First-principles data

compound  case  method  remark  binding energy (positive if bound) relative to 2 separate atoms of interstitial F 5.1 Å into the Al0.25Ga0.75N (Fermi level at the VBM of Al0.25Ga0.75N) [eV]
an N vacancy with added 2 F near the interface of Al2O3 on Al0.25Ga0.75N(0001)  1.5 Å into the Al0.25Ga0.75N from interface 1, the Ga face, (0001), of Al0.25Ga0.75N against Al2O3  r2SCAN  one site in one model; the defect moves or rebonds away from this site; a lower state of another sort isn't counted; includes a wider rearrangement of the stack; not checked against measurements  7.52